Calculated properties

1. Cs2PaCl2F4 in C2/m: r2SCAN+rVV10 formation energy from the elements -3.29 eV/atom
2. rhombohedral SrIrZnGa in R3m, #160: r²SCAN ε2 at 3 eV excluding the intraband (Drude) term 6.1, ε2 at 5 eV excluding the intraband (Drude) term 5.1